Calculated properties

r2SCAN+rVV10//rev-vdW-DF2 run on SiI adsorbed on Mo(110) with an Si precoverage of 16.9 nm⁻², A = 1.12 nm² (remark: the same calculation in rev-vdW-DF2 missed its lab check on clean surfaces; the surface itself rearranges) finished: formation energy referenced to gas-phase SiH4, HI and H2 = -1.07 eV, change in adsorption energy relative to the clean surface (positive = weaker binding) = 1.61 eV
rev-vdW-DF2 run on SiH2Cl adsorbed on Co/Si-terminated CoSi(100) (remark: this method missed its lab check) finished: formation energy referenced to gas-phase SiH4, HCl and H2 = -2.28 eV
HISS run on a Si vacancy near the interface of SiO2 on Si0.75Ge0.25(110) strained to Si, 4.5 Å into the Si0.75Ge0.25 from interface 2, at a site bonded to 1 Ge + 3 Si, Fermi level at the VBM of Si0.75Ge0.25, against Si (remark: one site in one model; a broken-symmetry spin state; not checked against measurements) finished: E_form(q = 0) = 3.96 eV
HISS run on O_i in a-InGaZnO4 (quench rate 3 K/ps), at a site where it rests at charge 0 as a peroxide ion, with O bonded to Ga at 1.89 Å, In at 2.19 Å, and O bonded to Zn at 1.96 Å, In at 2.25 Å, Ga at 2.33 Å, Fermi level at the conduction band minimum, against ½O2 (remark: a learned potential made the glass; not checked against measurements, and a related check on crystals missed; a single hole may be bound too weakly; one site in one model) finished: E_form, charge state -1 = -0.35 eV
RPBE//rev-vdW-DF2 run on CH3C(C)NH2 adsorbed on the Co(0001) surface (remark: the same calculation in rev-vdW-DF2 missed its lab check) finished: formation energy referenced to gas-phase CH4, NH3 and H2 = 4.14 eV
rev-vdW-DF2 run on cyclo-CH(O)CHCHCHCH_ads at the Ru(10-11) surface (remark: this method missed its lab check) finished: formation energy referenced to gas-phase H2O, CH4 and H2 = 3.81 eV
HSE06 (relaxed in HSE06) run on fluorine interstitial defect in a-In-Zn-O, In/Zn = 1/2, at a site where it rests at charge -1 as a fluoride ion, with F bonded to In at 2.23 Å, Zn at 2.32 Å, In at 2.53 Å, In at 2.56 Å, Fermi level at the conduction band minimum, against ½F2 (remark: a learned potential made the glass; not checked against measurements; one site in one model) finished: E_form, charge state -1 = -2.94 eV
HSE run on substitutional gallium (Ga_Hf) near the interface in an amorphous HfO2-on-InGaZn4O7 stack, both layers amorphous, 6.1 Å into the amorphous HfO2 from interface 1, at a site bonded to 7 O, Fermi level at the VBM of amorphous InGaZn4O7, against α-Ga and hcp Hf (remark: one site in one model; a hybrid's energy for a metal is a doubtful reference; not checked against measurements) finished: E_form(q = 0) = 7.17 eV, E_form(q = -1) = 8.44 eV